Simulation summary

Compound, Symmetry, Case, Functional, Energy of formation [eV per atom]
monoclinic SrP2Se7, No. 4, spin-unpolarized, r2SCAN meta-GGA, -0.52